Calculated properties

DFT-r2SCAN gives H_i in the interfacial region of SiO2 on Si(110) (0.3 Å into the Si from interface 1, bonded to 1 Si at charge +1, bonded to 1 Si at charge -1) (remark: one site in one model; one charge is only metastable; its rebonding leaves an atom further out short of a bond; the same calculation in HSE06 missed its lab check) a transition level above valence band of Si (+1/0) of 0.98 eV. r²SCAN on r²SCAN+rVV10 geometries gives a slab model of the orthorhombic Pca21 Hf0.5Zr0.5O2 (111) surface (free-standing, 6 cation layers) (polar axis c, Hf and Zr in alternate planes, 1×2 cell, with 2 × (OH⁻ added on the positive face and H⁺ added on the negative face), doped with 2 La for Hf and 1 O vacancy per 91 Å² cell, dopants in the outermost cation layer at the polarization's negative face) (remark: the same calculation in r2SCAN+rVV10 missed its lab check; includes a lasting rearrangement of the host) a segregation energy from the film's middle (negative if favorable) of -1.813 eV per La. r²SCAN+rVV10 gives the ligand transfer F* + SiCl(CH3)3 → Cl* + SiF(CH3)3, which hands Cl to a top Zr atom (originally bonded to 5 F and 3 O) on fluorinated m-ZrO2(-111) with 18.0 F/nm² (1.33 nm² cell) (remark: not checked against measurements; the starting site has a lower form; the surface is metastable, as it has a lower form) an adsorption energy before reaction (negative if bound) of -0.61 eV, a reaction energy (from the separated reactants to the adsorbed products, before desorption) of -0.58 eV and a reaction energy (from the separated reactants to the separated products, in the surface's lowest form found) of 0.01 eV. DFT-r2SCAN predicts that a Ga atom (bonded to 4 O; 3.12 Å from the defect) at an O vacancy (charge +2; the missing O was bonded to 3 Ga; nearest metals Ga at 2.0 Å, Ga at 2.5 Å, Ga at 3.1 Å, Ga at 3.5 Å and Ga at 3.5 Å) in amorphous ternary oxide containing gallium and zinc in a mole ratio of 2 to 1 (remark: not checked against measurements; a learned potential made the glass; without the cell's charged background, about 0.2 eV higher per unit of positive charge; with the core hole its sign may differ) has an initial-state Ga 1s binding-energy shift (relative to its element's mean in the defect-free film) of 0.60 eV and an initial-state Ga 1s binding-energy shift (relative to the same atom without the defect) of 0.16 eV. LAK ΔSCF on r²SCAN geometries predicts that an O atom (bonded to 3 Al at 1.81 to 1.84 Å; 4.4 Å into the amorphous Al2O3 from the electrode's outer plane) in a stack of amorphous Al2O3 between Pt(111) electrodes (remark: atoms' shifts narrowly missed their lab check; one small model of the interface; the shift's zero is unsure by a few tenths of an eV) has a core-level O 1s binding-energy shift (relative to the mean line 3 to 5.5 Å from the metal in the amorphous Al2O3) of 0.44 eV. r²SCAN+rVV10 predicts that the band of the S-H stretch of weakly hydrogen-bonded SH2 bonded to Zn (the lower in wavenumber of 2 such; one mode per cell) at the reacting site after the step S-H* + MoO2Cl2 → S-MoO2Cl* + HCl on zinc-blende ZnS(110) with 1 ML of H2S (one per surface Zn), one-third dissociated into SH and H (1.2 nm² cell) (remark: the product may have lower forms; rough for a hydrogen-bonded group) has an anharmonic wavenumber (Morse estimate) of 2243 cm-1. DFT-HSE06 predicts that a Pt interstitial (Pt_i) in α-Al2O3 (R-3c, #167) (net spin 1 μB at charge +3 and 0 μB at charge +2) (remark: the same atoms are lower as another defect; such energies were too low in their lab check) has a vertical emission energy if radiative (electron capture at charge +3) of 3.71 eV, a vertical photoionization energy (electron release from charge +2) of 6.92 eV, a vertical emission energy if radiative (hole capture at charge +2) of 1.19 eV and a vertical photoionization energy (hole release from charge +3) of 4.41 eV. rev-vdW-DF2 predicts that the Hf(NH)F3* fragmentation step giving HfF3* + NH* on a HfN(100) slab with an Hf/N mixed termination (remark: this method missed its lab check) has an activation barrier from the adsorbed reactant of 2.39 eV. DFT-r2SCAN gives an O atom (bonded to 1 Ga and 3 Zn; 3.27 Å from the defect) at an O vacancy (charge +2; the missing O was bonded to 2 Ga and 2 Zn; nearest metals Ga at 1.8 Å, Ga at 2.0 Å, Zn at 2.1 Å, Zn at 2.6 Å and Zn at 3.4 Å) in amorphous Ga-Zn oxide (Ga:Zn = 1:1) (remark: such values missed their lab check; a learned potential made the glass) a quadrupole coupling C_Q of ¹⁷O of 2.09 MHz and a field-gradient asymmetry η of 0.54. rev-vdW-DF2 gives RuOF4(a) → RuOF3(a) + F(a) on the Ru(0001) surface with a preadsorbed fluorine density of 11.8 atoms/nm² (1.02 nm² cell) (remark: this method missed its lab check on clean surfaces' barriers; it binds differently on the clean surface) an energy of the transition state less that on the clean surface, both relative to the gas of 5.13 eV. ωB97X-D3(BJ) gives the activated complex in the gas-phase protolytic reaction between Al(CH3)2Cl and CH3CH2OH that yields Al(CH3CH2O)(CH3)Cl and CH4 (singlet path) a magnitude of the imaginary frequency of 1353 cm-1, a Al-H distance (additional bond between the two reactants) of 1.79 Å, a Al-H Mayer bond order (additional bond between the two reactants) of 0.15 and a total Hirshfeld charge on the first reactant's atoms of -0.04 e. HSE06 on r²SCAN geometries predicts that an O atom (bonded to 4 In; 3.74 Å from the defect) at interstitial H (charge +1; as a hydroxyl; nearest metals In at 2.5 Å, Zn at 2.6 Å, In at 2.6 Å, Zn at 2.7 Å and Zn at 2.8 Å) in amorphous mixed oxide of indium, gallium and zinc in the atomic proportions 2:1:3 (remark: such values missed their lab check; a learned potential made the glass) has a quadrupole coupling C_Q of ¹⁷O of -1.44 MHz. PBEsol on HSE06 geometries gives the vacancy-W pair (Va_Hf–W_Hf) in monoclinic HfO2 (P2_1/c, #14) (charge -3, spin 1/2, about C1 symmetry, nucleus: W with 7 O at 1.81 to 2.31 Å, part of the defect and with the most spin) a net spin on the atom (in its Voronoi cell) of 0.646 electrons. ωB97M-V//ωB97X-D3(BJ) predicts that the exit-channel complex of the gas-phase TiHI3 + AlH3 → TiH2I2 + AlH2I ligand exchange (singlet) (remark: not checked against measurements) has an enthalpy at 298 K relative to the separated reactants of -125.5 kJ/mol. r²SCAN + defect scattering theory predicts that interstitial B next to a vacancy of Au in Au (Fm-3m) (remark: another form has nearly the same energy) has a residual resistivity in the dilute limit of 5.93 μΩ cm per at.%. harmonic transition-state theory on rev-vdW-DF2 gives the Langmuir–Hinshelwood step Mo(acac)2* + O* → Mo(acac)* + CH3C(O)2CHC(CH3)O* over Mo(111) (acac: acetylacetonate) (remark: this method missed its lab check on barriers) a log10 of the forward rate constant in s⁻¹ (200 °C, per site at unit coverages) of -3.1, a log10 of the forward rate constant in s⁻¹ (300 °C, per site at unit coverages) of -0.3, a log10 of the forward rate constant in s⁻¹ (400 °C, per site at unit coverages) of 1.7 and a log10 of the backward rate constant in s⁻¹ (300 °C, per site at unit coverages) of 5.4. binary-encounter-Bethe (BEB) theory on G0W0 levels//ωB97X-D3(BJ) predicts that gaseous Mo(NCMe)2 (name: bis(acetonitrile)molybdenum) (remark: not checked against measurements) has a total electron-impact ionization cross section at 8 eV of 0.0357 Å², a total electron-impact ionization cross section at 10 eV of 0.979 Å², a total electron-impact ionization cross section at 12 eV of 2.05 Å², a total electron-impact ionization cross section at 15 eV of 4.32 Å², a total electron-impact ionization cross section at 20 eV of 8.80 Å² and a total electron-impact ionization cross section at 30 eV of 14.7 Å². ωB97M-V/C-PCM//B3LYP-D4 predicts that the aqueous cleavage of the Si-H bond of SiH2(SiH3)-H (a cluster model of silicon) by OH⁻ with N(CH3)4⁺ (3 further explicit waters, etchant at 1 mol/L, its parts already together, associative path) (remark: this method missed its lab check) has a Gibbs energy barrier at 25 °C (largest rise from the reactants or any minimum reached first) of 63.8 kJ/mol and a log10 of the Eyring rate per bond in s⁻¹ (25 °C, 1 mol/L of preassociated etchant) of 1.6. TASK predicts that an O vacancy near the interface of amorphous Al2O3 on bixbyite In2O3(001) (2.5 Å into the bixbyite In2O3 from interface 2, at a site bonded to 4 In) (remark: one site in one model; shallow levels aren't counted) has a stable charge with the Fermi level at the VBM of bixbyite In2O3 of 2 e and a stable charge with the Fermi level at the CBM of bixbyite In2O3 of 0.00 e. PW6B95-D3(BJ)//ωB97X-D3(BJ) gives an intermediate complex in the gas-phase oxidative addition reaction of CoCl2 with N2H4 yielding Co(NH2)2Cl2 (quartet, with both the old and the new bonds) (remark: not checked against measurements) an enthalpy at 298 K relative to the separated reactants of -115.7 kJ/mol. PBE0-D3(BJ)//ωB97X-D3(BJ) predicts that the gas-phase reaction CoCp2 + SiF(OSiH3)3 → CoCpF + Si(OSiH3)3(cyclo[CHCHCHCHCH]) (second reactant: a molecular model of a fluoride; surface modeled: silica) (remark: not checked against measurements) has a reaction enthalpy at 298 K of 168.0 kJ/mol. r²SCAN+rVV10 with HSE06 band edges gives In substituting for Bi (In_Bi) in rhombohedral Bi2Se3 (R-3m, #166) (remark: a further charge may be stable; this method missed its lab check) an only stable charge of 0.00 e. rev-vdW-DF2 with HSE06 band edges predicts that K substituting for Ga (K_Ga) in GaSb (with the pure elements as reservoirs) (remark: an unsure finite-size correction; not converged with the cell's size; not checked against measurements) has a formation energy with Fermi level in mid gap of 1.82 eV and a most stable charge with Fermi level in mid gap of -2 e. r²SCAN+rVV10//rev-vdW-DF2 gives the fragmentation of surface-bound Mo(PF3)6 into surface-bound Mo(PF3)5 and PF3 on the (001) face of beta-Mo2N terminated by molybdenum and nitrogen (remark: the same calculation in rev-vdW-DF2 missed its lab check; a lower path, on which other bonds change too, may exist; only an estimate, as no saddle converged; further bonds break past the saddle) an activation barrier from the adsorbed reactant of 0.64 eV and an energy of the transition state relative to the gas-phase reactant of -0.26 eV. DFT-r2SCAN gives an O atom (bonded to 1 In and 2 Ga; 2.97 Å from the defect) at an O vacancy holding one H (charge +1; as H on metal; the missing O was bonded to 1 In and 2 Ga; nearest metals Ga at 1.6 Å, In at 2.1 Å, Ga at 2.1 Å, In at 3.5 Å and Ga at 3.7 Å) in amorphous ternary oxide containing indium and gallium in a mole ratio of 1 to 1 (remark: such values missed their lab check; a learned potential made the glass) a quadrupole coupling C_Q of ¹⁷O of 5.52 MHz and a field-gradient asymmetry η of 0.37. ωB97M-V//ωB97X-D3(BJ) predicts that the gas-phase ion-pair formation e⁻ + ScCl2(NHtBu) → ScCl2⁻ + NHtBu⁺ (rearranged) + e⁻ (remark: not checked against measurements; unsure, as CCSD(T) disagrees) has a thermochemical threshold energy at 0 K of 7.47 eV. RPBE predicts that Sb substituting for Si at the coincidence interface of tetragonal MoSi2(110) with bcc Ta(110) (one solute atom per 1.06 nm², matched at 3:7 surface cells, rotated by 24.7°, Ta strained by 1.4% and -3.1%) (remark: not checked against measurements; an idealized interface, with no sites tried inside the Ta) has a segregation energy from a substitutional site in bulk MoSi2 (negative if bound) (most stable site) of -0.39 eV. r²SCAN+rVV10 predicts that a free-standing (011) film of 8 cation layers cut from monoclinic (P21/c) Hf0.5Zr0.5O2 (Hf and Zr in alternate planes, with 1 HCl taken up on each face per 38 Å² cell) (remark: not checked against measurements; sensitive to the arrangement of H) has a change from the bulk in the spacing between cation layers 1 and 2 (counted from the face with the higher vacuum level) of -8.0 %, a change from the bulk in the spacing between cation layers 2 and 3 (counted from the face with the higher vacuum level) of 2.8 %, a change from the bulk in the spacing between cation layers 3 and 4 (counted from the face with the higher vacuum level) of -1.2 %, a change from the bulk in the spacing between cation layers 4 and 5 (counted from the face with the higher vacuum level) of 1.0 %, a change from the bulk in the spacing between cation layers 5 and 6 (counted from the face with the higher vacuum level) of -1.1 % and a change from the bulk in the spacing between cation layers 6 and 7 (counted from the face with the higher vacuum level) of 2.7 %. CCSD(T)//ωB97X-D3(BJ) gives the protonolysis reaction RuO(OH)F3(g) + H2O(g) → RuO(OH)2F2(g) + HF(g) (remark: the same calculation in ωB97M-V missed its lab check on transition metals' reaction enthalpies) a reaction enthalpy at 298 K of -37.4 kJ/mol. ωB97M-V/SMD//B3LYP-D4 predicts that the second intermediate in the aqueous cleavage of the Nb-N bond of NbO(OH)2-NHNbO(OH)2 (a cluster model of the oxidised surface of a nitride of Nb) by H3PO4 (3 further explicit waters, etchant at 1 mol/L, a path on which the metal first binds the new group; at this point: with the bond whole and a new group other than water on the metal) has a Nb-N Wiberg bond order (bond to the leaving group) of 0.53. r²SCAN+rVV10 predicts that OH adsorbed on an α-cristobalite SiO2(101) slab carrying 4.9 Cl per nm² (coverage 0.61 per nm², intact) (remark: not checked against measurements; at best metastable, as a reacted form is lower in r2SCAN+rVV10) has an adsorption energy (negative if bound) of -0.44 eV. RPBE//r²SCAN+rVV10 predicts that the reaction SiH2Cl* → SiHCl* + H* (decomposition of an adsorbed fragment; the group's H moves to a surface Si atom that is three or more bonds from its site, and its Si atom bonds to a surface Si atom that is two bonds from its site) at the two atoms of one dimer (Si-SiH2Cl and Si-Cl) on otherwise clean Si(001)-2×1 at ε∥ = −1.5% (2.29 nm² cell) (remark: not checked against measurements; a bare dimer is flat rather than buckled in some state; the reference surface relaxed to a lower form) has a reaction energy of -0.14 eV and a reaction energy (to the product, at the best site found) of -0.83 eV.